DFT results

| Formula | Symmetry | Case | Theory | Remark | Highest phonon wavenumber at q = 0 (without LO–TO splitting) [cm^-1] |
|---|---|---|---|---|---|
| CsCaP | P4/nmm | at 4 GPa | DFT-PBEsol | without LO-TO splitting | 285 |
| MgScTi | P3m1 | on the lattice of MgScZr | PET-MAD-S 1.6 (machine-learned potential) | without LO-TO splitting | 225 |
| HfZrS₃Se | Pm | +1% uniaxial strain along [001] | r²SCAN+D3(BJ) | without LO-TO splitting | 318 |
| ScPtAgIn | F-43m | - | DFT (r2SCAN) | without LO-TO splitting | 210 |
| In₇As₂Sb₅ | R3m | - | DFT-PBEsol | without LO-TO splitting | 203 |
| cubic CaFeO₃ | Pm-3m | on the lattice of SrFeO3 | hybrid DFT (HSE06) | without LO-TO splitting | 541 |
| KSnH | Ama2 | - | DFT (r2SCAN) | without LO-TO splitting | 1530 |
| Y₆Cd₂AlIn₃ | I4mm | - | DFT (r2SCAN) | without LO-TO splitting | 225 |
| Pb₂Ge₂STe₃ | R3m | +2.4% biaxial strain in the (0001) plane | hybrid DFT (HSE06) | without LO-TO splitting | 195 |
| CsWBr₆ | R-3m | +4.5% biaxial strain in the (0001) plane, other dimensions held | DFT (LDA) | without LO-TO splitting | 235 |
| W₄S₅Se₃ | P3m1 | - | rVV10 | without LO-TO splitting | 409 |
| SOCl₂ | P2₁/m | - | r²SCAN+D3(BJ) | without LO-TO splitting | 1246 |
| In₅As₄Sb | R3m | +1.5% uniaxial strain along [11-20], other dimensions held | DFT-PBEsol | without LO-TO splitting | 212 |
| HfZrNb₂Ge₂ | I4mm | - | PET-MAD-S 1.6 (machine-learned potential) | without LO-TO splitting | 261 |
| SiSn | P6₃mc | - | DFT (r2SCAN) | without LO-TO splitting | 353 |
| Ta₄N₃ | I4/mmm | +1.6% uniaxial strain along [001] | PET-OMat-S (machine-learned potential) | without LO-TO splitting | 584 |
| SnSi₄Ge₂C | Pm | +2% biaxial strain in the (001) plane, other dimensions held | hybrid DFT (HSE06) | without LO-TO splitting | 741 |
| Ge₄S₆SeTe | R3m | - | PET-OMat-S (machine-learned potential) | without LO-TO splitting | 317 |
| In2Ga3P4Sb | R3m | -0.8% biaxial strain in the (0001) plane | SOGGA | without LO-TO splitting | 368 |
| MgPt₂Al | I4/mmm | on the lattice of MgPt2In | hybrid DFT (HSE06) | without LO-TO splitting | 300 |
| Ga₆P₂As₃Sb | P-4m2 | - | DFT-PBEsol | without LO-TO splitting | 351 |
| Mg₅S₂Se₂Te | R3m | - | PET-MAD-S 1.6 (machine-learned potential) | without LO-TO splitting | 390 |
| AgBi3O6 | P2/m | on the lattice of CuBi3O6 | DFT (r2SCAN) | without LO-TO splitting | 602 |
| KGaGe | P6₃/mmc | on the lattice of KGaSi | DFT (r2SCAN) | without LO-TO splitting | 297 |